Calculated properties

H-terminated Si0.5Ge0.5(100)-(2×1) with one H per dimer atom, etch step (*Ge)(*GeH)(*Si)SiH + H(g) → (*GeH)(*Si)SiH2 + *Ge• (H• breaking the Si-Ge back bond, from the Si side), at a site with one Si that starts bonded to H at 1.49, Si at 2.36, Ge at 2.40 and Ge at 2.45 Å, whose 2.40 Å bond breaks, 1.22 nm² cell
functional: r2SCAN+rVV10
remark: one random arrangement of the alloy
dipole change Δμ per cell along the outward surface normal (adsorbed-product state minus starting surface): -0.04 e Å

a-InGaO (In:Ga = 2:1), In atom (with a share of the trapped electrons; neighbours O at 2.09, 2.14, 2.17 and 2.37 Å; nearest metal Ga at 2.91 Å; 1.74 Å from the defect) at an O vacancy (charge 0; the missing O was bonded to 1 In and 2 Ga; nearest metals In at 1.7 Å, Ga at 1.8 Å, Ga at 2.5 Å, Ga at 3.3 Å and In at 3.4 Å)
functional: DFT (r2SCAN)
remark: such values missed their lab check, which had only other elements; a learned potential made the glass; includes a lasting rearrangement of the glass
¹¹⁵In quadrupolar coupling constant C_Q: 400 MHz
quadrupolar asymmetry parameter η_Q: 0.12